## Sc2S2Se (Immm)
WC results
computed energy gap: 1.07 eV

## intermetallic Ta8Al (I4/mmm), +1% equibiaxial strain in (001)
r²SCAN+SOC results
computed energy gap: 0.00 eV

## intermetallic ZnLi3 (Pm-3m)
HSE06 results
computed energy gap: 0.00 eV

## Mg2SnGeO6 (C2/m)
DD-r²SCANH results
computed energy gap: 5.57 eV

## BaSi6N8O (Imm2), -3.6% equibiaxial strain in (001)
B3LYP results
computed energy gap: 6.11 eV

## strontium indium oxide (SrIn2O4) (Pnma)
r2SCAN results
computed energy gap: 2.60 eV
experiment: band gap 3.6 eV (tunnel structure)

## hafnium tantalum nitride (HfTaN) (P4/nmm)
HSEsol results
computed energy gap: 0.00 eV

## intermetallic Ti2AgAl8 (P4/mmm)
WC results
computed energy gap: 0.00 eV

## Mg6Ga3SiGe2 (C2)
HSE06 results
computed energy gap: 0.00 eV

## scandium cobalt hydride (ScCoH6) (R-3m)
TPSS results
computed energy gap: 0.54 eV

## TiSi3C4 (Amm2), +1.5% axial strain in the [010] direction
PBEsol results
computed energy gap: 1.37 eV

## ordered Sr0.5Ca0.5S2 (P2/c)
PBEsol results
computed energy gap: 1.49 eV

## BiSBr (P2_1/m)
GW (G₀W₀@PBE) results
computed energy gap: 2.22 eV
experiment: BiSBr (SbSI type, Pnma): band gap 1.88 eV

## NaAlP2Se3S3 (P1)
LDA results
computed energy gap: 2.05 eV

## Mg3ZnO4 (C2/m)
HSEsol results
computed energy gap: 5.04 eV

## rubidium cesium selenide (RbCsSe) (P4/nmm)
HSE06 results
computed energy gap: 2.51 eV